{"compound": "gas-phase reaction Al(CH3CH(CH3)O)(CH3)2 + cyclo[CH2SiH2CH2SiH2] → Al(CH2SiH2CH2SiH2CH3)(CH3CH(CH3)O)(CH3)", "system": "second reactant: a molecular model of a carbosilane ring of two Si; surface modeled: a low-k organosilicate", "method": "transition-state theory with Eckart tunneling on PW6B95-D3(BJ)//ωB97X-D3(BJ)", "remark": "not checked against measurements; another of the model's groups binds in the highest saddle, which may lie too low", "log₁₀ of the rate coefficient in cm³ molecule⁻¹ s⁻¹ at 100 °C in the high-pressure limit": -28.8, "log₁₀ of the rate coefficient in cm³ molecule⁻¹ s⁻¹ at 200 °C in the high-pressure limit": -26.2, "log₁₀ of the rate coefficient in cm³ molecule⁻¹ s⁻¹ at 300 °C in the high-pressure limit": -24.5, "log₁₀ of the rate coefficient in cm³ molecule⁻¹ s⁻¹ at 400 °C in the high-pressure limit": -23.2}
{"compound": "the gas-phase protolysis SiH2Cl2 + CH3OH → SiHCl2OCH3 + H2", "method": "transition-state theory with Eckart tunneling on r2SCAN-D4//ωB97X-D3(BJ)", "remark": "the same calculation in ωB97M-V missed its lab check on rates", "log₁₀ of the rate coefficient in cm³ molecule⁻¹ s⁻¹ at 100 °C in the high-pressure limit": -27.4, "log₁₀ of the rate coefficient in cm³ molecule⁻¹ s⁻¹ at 200 °C in the high-pressure limit": -24.7, "log₁₀ of the rate coefficient in cm³ molecule⁻¹ s⁻¹ at 300 °C in the high-pressure limit": -22.9, "log₁₀ of the rate coefficient in cm³ molecule⁻¹ s⁻¹ at 400 °C in the high-pressure limit": -21.6}
{"compound": "gas-phase silylation Pt(MeCp)(CH3)3 + Si2H6 → Pt(MeCp)(SiH3)(CH3)2 + SiH3CH3", "method": "transition-state theory with Eckart tunneling on ωB97M-V//ωB97X-D3(BJ)", "remark": "not checked against measurements; part of the path wasn't followed, so the barrier may be higher; a far lower saddle may exist", "log₁₀ of the rate coefficient in cm³ molecule⁻¹ s⁻¹ at 100 °C in the high-pressure limit": -38.2, "log₁₀ of the rate coefficient in cm³ molecule⁻¹ s⁻¹ at 200 °C in the high-pressure limit": -33.6, "log₁₀ of the rate coefficient in cm³ molecule⁻¹ s⁻¹ at 300 °C in the high-pressure limit": -30.6, "log₁₀ of the rate coefficient in cm³ molecule⁻¹ s⁻¹ at 400 °C in the high-pressure limit": -28.4}
{"compound": "bimolecular gas-phase addition step SiH4 + MoOCl3 → Mo(SiH3)(OH)Cl3", "method": "transition-state theory with Eckart tunneling on ωB97M-V//ωB97X-D3(BJ)", "remark": "not checked against measurements; may be far slower at low pressure", "log₁₀ of the rate coefficient in cm³ molecule⁻¹ s⁻¹ at 100 °C in the high-pressure limit": -34.9, "log₁₀ of the rate coefficient in cm³ molecule⁻¹ s⁻¹ at 200 °C in the high-pressure limit": -30.6, "log₁₀ of the rate coefficient in cm³ molecule⁻¹ s⁻¹ at 300 °C in the high-pressure limit": -27.7, "log₁₀ of the rate coefficient in cm³ molecule⁻¹ s⁻¹ at 400 °C in the high-pressure limit": -25.6}
{"compound": "exchange reaction NbF5(g) + SiH2Cl2(g) → NbHF4(g) + SiHCl2F(g)", "method": "transition-state theory with Eckart tunneling on PW6B95-D3(BJ)//ωB97X-D3(BJ)", "remark": "not checked against measurements", "log₁₀ of the rate coefficient in cm³ molecule⁻¹ s⁻¹ at 100 °C in the high-pressure limit": -23.2, "log₁₀ of the rate coefficient in cm³ molecule⁻¹ s⁻¹ at 200 °C in the high-pressure limit": -21.4, "log₁₀ of the rate coefficient in cm³ molecule⁻¹ s⁻¹ at 300 °C in the high-pressure limit": -20.3, "log₁₀ of the rate coefficient in cm³ molecule⁻¹ s⁻¹ at 400 °C in the high-pressure limit": -19.4}
{"compound": "exchange reaction ZrCl4(g) + Si2H6(g) → ZrHCl3(g) + SiH3SiH2Cl(g)", "method": "transition-state theory with Eckart tunneling on CCSD(T)//ωB97X-D3(BJ)", "remark": "not checked against measurements; its basis overbinds saddles with such heavy atoms, so the barrier is probably too low", "log₁₀ of the rate coefficient in cm³ molecule⁻¹ s⁻¹ at 100 °C in the high-pressure limit": -30.6, "log₁₀ of the rate coefficient in cm³ molecule⁻¹ s⁻¹ at 200 °C in the high-pressure limit": -27.1, "log₁₀ of the rate coefficient in cm³ molecule⁻¹ s⁻¹ at 300 °C in the high-pressure limit": -24.9, "log₁₀ of the rate coefficient in cm³ molecule⁻¹ s⁻¹ at 400 °C in the high-pressure limit": -23.3}
{"compound": "homogeneous gas-phase protolytic reaction between WOF4 and HCl producing WOClF3 and HF", "method": "transition-state theory with Eckart tunneling on PBE0-D3(BJ)//ωB97X-D3(BJ)", "remark": "the same calculation in ωB97M-V missed its lab check on rates", "log₁₀ of the rate coefficient in cm³ molecule⁻¹ s⁻¹ at 100 °C in the high-pressure limit": -19.7, "log₁₀ of the rate coefficient in cm³ molecule⁻¹ s⁻¹ at 200 °C in the high-pressure limit": -18.3, "log₁₀ of the rate coefficient in cm³ molecule⁻¹ s⁻¹ at 300 °C in the high-pressure limit": -17.3, "log₁₀ of the rate coefficient in cm³ molecule⁻¹ s⁻¹ at 400 °C in the high-pressure limit": -16.7}
{"compound": "formation of Ta((CH3)3CNH)(N(CH3)2)3(NH2) from Ta((CH3)3CN)(N(CH3)2)3 and NH3 in the gas phase", "method": "transition-state theory with Eckart tunneling on r2SCAN-D4//ωB97X-D3(BJ)", "remark": "not checked against measurements; may be far slower at low pressure", "log₁₀ of the rate coefficient in cm³ molecule⁻¹ s⁻¹ at 100 °C in the high-pressure limit": -19.4, "log₁₀ of the rate coefficient in cm³ molecule⁻¹ s⁻¹ at 200 °C in the high-pressure limit": -18.3, "log₁₀ of the rate coefficient in cm³ molecule⁻¹ s⁻¹ at 300 °C in the high-pressure limit": -17.5, "log₁₀ of the rate coefficient in cm³ molecule⁻¹ s⁻¹ at 400 °C in the high-pressure limit": -16.8}
{"compound": "protolytic cleavage of a ligand from NbCl5 by (CH3)3CNH2 yielding Nb((CH3)3CNH)Cl4 and HCl in the gas phase", "method": "transition-state theory with Eckart tunneling on ωB97M-V//ωB97X-D3(BJ)", "remark": "this method missed its lab check on rates", "log₁₀ of the rate coefficient in cm³ molecule⁻¹ s⁻¹ at 100 °C in the high-pressure limit": -19.6, "log₁₀ of the rate coefficient in cm³ molecule⁻¹ s⁻¹ at 200 °C in the high-pressure limit": -18.6, "log₁₀ of the rate coefficient in cm³ molecule⁻¹ s⁻¹ at 300 °C in the high-pressure limit": -17.9, "log₁₀ of the rate coefficient in cm³ molecule⁻¹ s⁻¹ at 400 °C in the high-pressure limit": -17.5}
{"compound": "the gas-phase oxidative addition Ni(CO)3 + SiH2Cl2 → Ni(SiH2Cl)Cl(CO)3", "method": "transition-state theory with Eckart tunneling on PBE0-D3(BJ)//ωB97X-D3(BJ)", "remark": "the same calculation in ωB97M-V missed its lab check on rates; may be far slower at low pressure", "log₁₀ of the rate coefficient in cm³ molecule⁻¹ s⁻¹ at 100 °C in the high-pressure limit": -29.1, "log₁₀ of the rate coefficient in cm³ molecule⁻¹ s⁻¹ at 200 °C in the high-pressure limit": -26.1, "log₁₀ of the rate coefficient in cm³ molecule⁻¹ s⁻¹ at 300 °C in the high-pressure limit": -24.1, "log₁₀ of the rate coefficient in cm³ molecule⁻¹ s⁻¹ at 400 °C in the high-pressure limit": -22.7}
{"compound": "the gas-phase protolysis MoCl4 + HCOOH → Mo(HCOO)Cl3 + HCl", "method": "transition-state theory with Eckart tunneling on PW6B95-D3(BJ)//ωB97X-D3(BJ)", "remark": "the same calculation in ωB97M-V missed its lab check on rates", "log₁₀ of the rate coefficient in cm³ molecule⁻¹ s⁻¹ at 100 °C in the high-pressure limit": -17.7, "log₁₀ of the rate coefficient in cm³ molecule⁻¹ s⁻¹ at 200 °C in the high-pressure limit": -16.8, "log₁₀ of the rate coefficient in cm³ molecule⁻¹ s⁻¹ at 300 °C in the high-pressure limit": -16.1, "log₁₀ of the rate coefficient in cm³ molecule⁻¹ s⁻¹ at 400 °C in the high-pressure limit": -15.6}
{"compound": "gas-phase reaction Al(CH3)3 + SiH(OSiH3)3 → AlH(CH3)2 + Si(CH3)(OSiH3)3", "system": "second reactant: a molecular model of a hydride; surface modeled: silica", "method": "transition-state theory with Eckart tunneling on PW6B95-D3(BJ)//ωB97X-D3(BJ)", "remark": "not checked against measurements", "log₁₀ of the rate coefficient in cm³ molecule⁻¹ s⁻¹ at 100 °C in the high-pressure limit": -26.3, "log₁₀ of the rate coefficient in cm³ molecule⁻¹ s⁻¹ at 200 °C in the high-pressure limit": -24.2, "log₁₀ of the rate coefficient in cm³ molecule⁻¹ s⁻¹ at 300 °C in the high-pressure limit": -22.7, "log₁₀ of the rate coefficient in cm³ molecule⁻¹ s⁻¹ at 400 °C in the high-pressure limit": -21.6}
{"compound": "the gas-phase abstraction HfCl4 + H → HfCl3 + HCl", "method": "transition-state theory with Eckart tunneling on CCSD(T)//ωB97X-D3(BJ)", "remark": "not checked against measurements; strong spin-orbit coupling is left out; its basis overbinds saddles with such heavy atoms, so the barrier is probably too low", "log₁₀ of the rate coefficient in cm³ molecule⁻¹ s⁻¹ at 100 °C in the high-pressure limit": -20.4, "log₁₀ of the rate coefficient in cm³ molecule⁻¹ s⁻¹ at 200 °C in the high-pressure limit": -18.1, "log₁₀ of the rate coefficient in cm³ molecule⁻¹ s⁻¹ at 300 °C in the high-pressure limit": -16.6, "log₁₀ of the rate coefficient in cm³ molecule⁻¹ s⁻¹ at 400 °C in the high-pressure limit": -15.5}
{"compound": "gas-phase oxidative addition of H2 to Ru(CH2CHCH2)2 to form RuH2(CH2CHCH2)2", "method": "transition-state theory with Eckart tunneling on PBE0-D3(BJ)//ωB97X-D3(BJ)", "remark": "the same calculation in ωB97M-V missed its lab check on rates; in ωB97M-V at 300 °C it's limited by collisions, so only an upper bound; overstated, as the saddle lies below the reactants; may be far slower at low pressure", "log₁₀ of the rate coefficient in cm³ molecule⁻¹ s⁻¹ at 100 °C in the high-pressure limit": -8.8, "log₁₀ of the rate coefficient in cm³ molecule⁻¹ s⁻¹ at 200 °C in the high-pressure limit": -8.8, "log₁₀ of the rate coefficient in cm³ molecule⁻¹ s⁻¹ at 300 °C in the high-pressure limit": -8.7, "log₁₀ of the rate coefficient in cm³ molecule⁻¹ s⁻¹ at 400 °C in the high-pressure limit": -8.7}
{"compound": "the gas-phase reaction HfCpCl3 + Si(OH)(OSiH3)3 → Hf(OSi(OSiH3)3)Cl3 + CpH", "system": "second reactant: a molecular model of a lone silanol; surface modeled: silica", "method": "transition-state theory with Eckart tunneling on PBE0-D3(BJ)//ωB97X-D3(BJ)", "remark": "not checked against measurements; another of the model's groups binds in the highest saddle, which may lie too low", "log₁₀ of the rate coefficient in cm³ molecule⁻¹ s⁻¹ at 100 °C in the high-pressure limit": -24.5, "log₁₀ of the rate coefficient in cm³ molecule⁻¹ s⁻¹ at 200 °C in the high-pressure limit": -23.3, "log₁₀ of the rate coefficient in cm³ molecule⁻¹ s⁻¹ at 300 °C in the high-pressure limit": -22.5, "log₁₀ of the rate coefficient in cm³ molecule⁻¹ s⁻¹ at 400 °C in the high-pressure limit": -21.8}
{"compound": "gas-phase reaction Hf(CH3O)3Cp + Si(OH)(CH3)(OSiH3)2 → Hf(OSi(CH3)(OSiH3)2)(CH3O)3 + CpH", "system": "second reactant: a molecular model of a silanol beside a methyl; surface modeled: a low-k organosilicate", "method": "transition-state theory with Eckart tunneling on PBE0-D3(BJ)//ωB97X-D3(BJ)", "remark": "not checked against measurements; another of the model's groups binds in the highest saddle, which may lie too low", "log₁₀ of the rate coefficient in cm³ molecule⁻¹ s⁻¹ at 100 °C in the high-pressure limit": -21.3, "log₁₀ of the rate coefficient in cm³ molecule⁻¹ s⁻¹ at 200 °C in the high-pressure limit": -20.7, "log₁₀ of the rate coefficient in cm³ molecule⁻¹ s⁻¹ at 300 °C in the high-pressure limit": -20.3, "log₁₀ of the rate coefficient in cm³ molecule⁻¹ s⁻¹ at 400 °C in the high-pressure limit": -20.0}
{"compound": "gas-phase protolysis MoH2Cp2 + N2H4 → MoH2(NH2NH)Cp + CpH", "method": "transition-state theory with Eckart tunneling on PW6B95-D3(BJ)//ωB97X-D3(BJ)", "remark": "the same calculation in ωB97M-V missed its lab check on rates", "log₁₀ of the rate coefficient in cm³ molecule⁻¹ s⁻¹ at 100 °C in the high-pressure limit": -37.2, "log₁₀ of the rate coefficient in cm³ molecule⁻¹ s⁻¹ at 200 °C in the high-pressure limit": -32.4, "log₁₀ of the rate coefficient in cm³ molecule⁻¹ s⁻¹ at 300 °C in the high-pressure limit": -29.3, "log₁₀ of the rate coefficient in cm³ molecule⁻¹ s⁻¹ at 400 °C in the high-pressure limit": -27.0}
{"compound": "homogeneous gas-phase protolytic reaction between MoO2Cl2 and H2O2 producing MoO2(OOH)Cl and HCl", "method": "transition-state theory with Eckart tunneling on PBE0-D3(BJ)//ωB97X-D3(BJ)", "remark": "the same calculation in ωB97M-V missed its lab check on rates", "log₁₀ of the rate coefficient in cm³ molecule⁻¹ s⁻¹ at 100 °C in the high-pressure limit": -20.9, "log₁₀ of the rate coefficient in cm³ molecule⁻¹ s⁻¹ at 200 °C in the high-pressure limit": -19.6, "log₁₀ of the rate coefficient in cm³ molecule⁻¹ s⁻¹ at 300 °C in the high-pressure limit": -18.6, "log₁₀ of the rate coefficient in cm³ molecule⁻¹ s⁻¹ at 400 °C in the high-pressure limit": -18.0}
{"compound": "gas-phase protolysis Rh(cod)Cp + HCl → Rh(cod)Cl + CpH", "system": "cod: 1,5-cyclooctadiene", "method": "transition-state theory with Eckart tunneling on PBE0-D3(BJ)//ωB97X-D3(BJ)", "remark": "the same calculation in ωB97M-V missed its lab check on rates", "log₁₀ of the rate coefficient in cm³ molecule⁻¹ s⁻¹ at 100 °C in the high-pressure limit": -24.1, "log₁₀ of the rate coefficient in cm³ molecule⁻¹ s⁻¹ at 200 °C in the high-pressure limit": -21.9, "log₁₀ of the rate coefficient in cm³ molecule⁻¹ s⁻¹ at 300 °C in the high-pressure limit": -20.5, "log₁₀ of the rate coefficient in cm³ molecule⁻¹ s⁻¹ at 400 °C in the high-pressure limit": -19.4}
{"compound": "the gas-phase reaction HfCl4 + SiH3NHSiH3 → Hf(N(SiH3)2)Cl3 + HCl", "system": "second reactant: a molecular model of an imide bridge; surface modeled: silicon nitride", "method": "transition-state theory with Eckart tunneling on CCSD(T)//ωB97X-D3(BJ)", "remark": "not checked against measurements; another of the model's groups binds in the highest saddle, which may lie too low; its basis overbinds saddles with such heavy atoms, so the barrier is probably too low", "log₁₀ of the rate coefficient in cm³ molecule⁻¹ s⁻¹ at 100 °C in the high-pressure limit": -23.5, "log₁₀ of the rate coefficient in cm³ molecule⁻¹ s⁻¹ at 200 °C in the high-pressure limit": -21.7, "log₁₀ of the rate coefficient in cm³ molecule⁻¹ s⁻¹ at 300 °C in the high-pressure limit": -20.5, "log₁₀ of the rate coefficient in cm³ molecule⁻¹ s⁻¹ at 400 °C in the high-pressure limit": -19.6}
{"compound": "homogeneous gas-phase protolytic reaction between GeH4 and HCOOH producing GeH3OCHO and H2", "method": "transition-state theory with Eckart tunneling on PW6B95-D3(BJ)//ωB97X-D3(BJ)", "remark": "the same calculation in ωB97M-V missed its lab check on rates", "log₁₀ of the rate coefficient in cm³ molecule⁻¹ s⁻¹ at 100 °C in the high-pressure limit": -34.1, "log₁₀ of the rate coefficient in cm³ molecule⁻¹ s⁻¹ at 200 °C in the high-pressure limit": -29.6, "log₁₀ of the rate coefficient in cm³ molecule⁻¹ s⁻¹ at 300 °C in the high-pressure limit": -26.7, "log₁₀ of the rate coefficient in cm³ molecule⁻¹ s⁻¹ at 400 °C in the high-pressure limit": -24.5}
{"compound": "gas-phase reaction Ru(chd)(CO)2 + cyclo[NHSiH2NHSiH2] → RuH(cyclo[NSiH2NHSiH2])(chd)(CO)2", "system": "second reactant: a molecular model of a silazane ring of two Si; surface modeled: silicon nitride; chd: 1,3-cyclohexadiene", "method": "transition-state theory with Eckart tunneling on ωB97M-V//ωB97X-D3(BJ)", "remark": "not checked against measurements; the pair has a much lower bound form, so the molecule may stay on the site instead; a structure keeps a stray imaginary mode", "log₁₀ of the rate coefficient in cm³ molecule⁻¹ s⁻¹ at 100 °C in the high-pressure limit": -24.1, "log₁₀ of the rate coefficient in cm³ molecule⁻¹ s⁻¹ at 200 °C in the high-pressure limit": -22.3, "log₁₀ of the rate coefficient in cm³ molecule⁻¹ s⁻¹ at 300 °C in the high-pressure limit": -21.1, "log₁₀ of the rate coefficient in cm³ molecule⁻¹ s⁻¹ at 400 °C in the high-pressure limit": -20.2}
{"compound": "gas-phase reaction Al(CH3CH(CH3)O)(CH3)2 + Si(NH2)(OSiH3)3 → Al(NHSi(OSiH3)3)(CH3CH(CH3)O)(CH3) + CH4", "system": "second reactant: a molecular model of an amino group on oxide; surface modeled: silicon oxynitride", "method": "transition-state theory with Eckart tunneling on PBE0-D3(BJ)//ωB97X-D3(BJ)", "remark": "not checked against measurements; overstated, as the saddle lies below the reactants", "log₁₀ of the rate coefficient in cm³ molecule⁻¹ s⁻¹ at 100 °C in the high-pressure limit": -17.6, "log₁₀ of the rate coefficient in cm³ molecule⁻¹ s⁻¹ at 200 °C in the high-pressure limit": -17.8, "log₁₀ of the rate coefficient in cm³ molecule⁻¹ s⁻¹ at 300 °C in the high-pressure limit": -17.9, "log₁₀ of the rate coefficient in cm³ molecule⁻¹ s⁻¹ at 400 °C in the high-pressure limit": -17.9}
{"compound": "oxygen-transfer redox reaction WOF4(g) + CO(g) → WF4(g) + CO2(g)", "method": "transition-state theory with Eckart tunneling on r2SCAN-D4//ωB97X-D3(BJ)", "remark": "the same calculation in ωB97M-V missed its lab check on rates; part of the path wasn't followed, so the barrier may be higher; a far lower saddle may exist", "log₁₀ of the rate coefficient in cm³ molecule⁻¹ s⁻¹ at 100 °C in the high-pressure limit": -32.4, "log₁₀ of the rate coefficient in cm³ molecule⁻¹ s⁻¹ at 200 °C in the high-pressure limit": -28.4, "log₁₀ of the rate coefficient in cm³ molecule⁻¹ s⁻¹ at 300 °C in the high-pressure limit": -25.8, "log₁₀ of the rate coefficient in cm³ molecule⁻¹ s⁻¹ at 400 °C in the high-pressure limit": -23.9}
{"compound": "gas-phase oxidative addition of HI to Rh(CH2CHCH2)(CO)2 to form RhH(CH2CHCH2)I(CO)2", "method": "transition-state theory with Eckart tunneling on r2SCAN-D4//ωB97X-D3(BJ)", "remark": "the same calculation in ωB97M-V missed its lab check on rates; part of the path wasn't followed, so the barrier may be higher; overstated, as the saddle lies below the reactants; may be far slower at low pressure", "log₁₀ of the rate coefficient in cm³ molecule⁻¹ s⁻¹ at 100 °C in the high-pressure limit": -11.6, "log₁₀ of the rate coefficient in cm³ molecule⁻¹ s⁻¹ at 200 °C in the high-pressure limit": -12.0, "log₁₀ of the rate coefficient in cm³ molecule⁻¹ s⁻¹ at 300 °C in the high-pressure limit": -12.3, "log₁₀ of the rate coefficient in cm³ molecule⁻¹ s⁻¹ at 400 °C in the high-pressure limit": -12.5}
{"compound": "insertion channel of the gas-phase SiCl2 + WF6 reaction leading to W(SiCl2F)F5", "method": "transition-state theory with Eckart tunneling on PBE0-D3(BJ)//ωB97X-D3(BJ)", "remark": "the same calculation in ωB97M-V missed its lab check on rates; may be far slower at low pressure", "log₁₀ of the rate coefficient in cm³ molecule⁻¹ s⁻¹ at 100 °C in the high-pressure limit": -19.8, "log₁₀ of the rate coefficient in cm³ molecule⁻¹ s⁻¹ at 200 °C in the high-pressure limit": -18.6, "log₁₀ of the rate coefficient in cm³ molecule⁻¹ s⁻¹ at 300 °C in the high-pressure limit": -17.9, "log₁₀ of the rate coefficient in cm³ molecule⁻¹ s⁻¹ at 400 °C in the high-pressure limit": -17.3}
{"compound": "exchange reaction SiH2I2(g) + BH3(g) → SiH3I(g) + BH2I(g)", "method": "transition-state theory with Eckart tunneling on r2SCAN-D4//ωB97X-D3(BJ)", "remark": "not checked against measurements", "log₁₀ of the rate coefficient in cm³ molecule⁻¹ s⁻¹ at 100 °C in the high-pressure limit": -17.3, "log₁₀ of the rate coefficient in cm³ molecule⁻¹ s⁻¹ at 200 °C in the high-pressure limit": -16.5, "log₁₀ of the rate coefficient in cm³ molecule⁻¹ s⁻¹ at 300 °C in the high-pressure limit": -15.9, "log₁₀ of the rate coefficient in cm³ molecule⁻¹ s⁻¹ at 400 °C in the high-pressure limit": -15.5}
{"compound": "gas-phase abstraction Ru(acac)2(CO)2 + H → Ru(CH3C(O)CHC(CH2)O)(acac)(CO)2 + H2", "system": "acac: acetylacetonate", "method": "transition-state theory with Eckart tunneling on r2SCAN-D4//ωB97X-D3(BJ)", "remark": "not checked against measurements", "log₁₀ of the rate coefficient in cm³ molecule⁻¹ s⁻¹ at 100 °C in the high-pressure limit": -11.0, "log₁₀ of the rate coefficient in cm³ molecule⁻¹ s⁻¹ at 200 °C in the high-pressure limit": -10.9, "log₁₀ of the rate coefficient in cm³ molecule⁻¹ s⁻¹ at 300 °C in the high-pressure limit": -10.8, "log₁₀ of the rate coefficient in cm³ molecule⁻¹ s⁻¹ at 400 °C in the high-pressure limit": -10.7}
{"compound": "the gas-phase silylation Ta(CH3)3Cl2 + Si2H6 → Ta(SiH3)(CH3)3Cl + SiH3Cl", "method": "transition-state theory with Eckart tunneling on r2SCAN-D4//ωB97X-D3(BJ)", "remark": "not checked against measurements", "log₁₀ of the rate coefficient in cm³ molecule⁻¹ s⁻¹ at 100 °C in the high-pressure limit": -41.5, "log₁₀ of the rate coefficient in cm³ molecule⁻¹ s⁻¹ at 200 °C in the high-pressure limit": -36.0, "log₁₀ of the rate coefficient in cm³ molecule⁻¹ s⁻¹ at 300 °C in the high-pressure limit": -32.4, "log₁₀ of the rate coefficient in cm³ molecule⁻¹ s⁻¹ at 400 °C in the high-pressure limit": -29.8}
{"compound": "gas-phase abstraction from SiHF3 by atomic hydrogen to form SiF3 and H2", "method": "transition-state theory with Eckart tunneling on PBE0-D3(BJ)//ωB97X-D3(BJ)", "log₁₀ of the rate coefficient in cm³ molecule⁻¹ s⁻¹ at 100 °C in the high-pressure limit": -12.4, "log₁₀ of the rate coefficient in cm³ molecule⁻¹ s⁻¹ at 200 °C in the high-pressure limit": -12.0, "log₁₀ of the rate coefficient in cm³ molecule⁻¹ s⁻¹ at 300 °C in the high-pressure limit": -11.7, "log₁₀ of the rate coefficient in cm³ molecule⁻¹ s⁻¹ at 400 °C in the high-pressure limit": -11.4}
{"compound": "reaction NiCl2(g) + SiH4(g) → Ni(SiH3)Cl(g) + HCl(g)", "method": "transition-state theory with Eckart tunneling on CCSD(T)//ωB97X-D3(BJ)", "remark": "not checked against measurements; a large T1 diagnostic; its basis overbinds saddles with such heavy atoms, so the barrier is probably too low", "log₁₀ of the rate coefficient in cm³ molecule⁻¹ s⁻¹ at 100 °C in the high-pressure limit": -28.2, "log₁₀ of the rate coefficient in cm³ molecule⁻¹ s⁻¹ at 200 °C in the high-pressure limit": -24.6, "log₁₀ of the rate coefficient in cm³ molecule⁻¹ s⁻¹ at 300 °C in the high-pressure limit": -22.2, "log₁₀ of the rate coefficient in cm³ molecule⁻¹ s⁻¹ at 400 °C in the high-pressure limit": -20.5}
{"compound": "the gas-phase reaction MoH2Cp2 + Si(NH2)4 → MoH(NH2)Cp2 + SiH(NH2)3", "system": "second reactant: a molecular model of an amino group; surface modeled: silicon nitride", "method": "transition-state theory with Eckart tunneling on ωB97M-V//ωB97X-D3(BJ)", "remark": "not checked against measurements", "log₁₀ of the rate coefficient in cm³ molecule⁻¹ s⁻¹ at 100 °C in the high-pressure limit": -48.0, "log₁₀ of the rate coefficient in cm³ molecule⁻¹ s⁻¹ at 200 °C in the high-pressure limit": -41.2, "log₁₀ of the rate coefficient in cm³ molecule⁻¹ s⁻¹ at 300 °C in the high-pressure limit": -36.8, "log₁₀ of the rate coefficient in cm³ molecule⁻¹ s⁻¹ at 400 °C in the high-pressure limit": -33.6}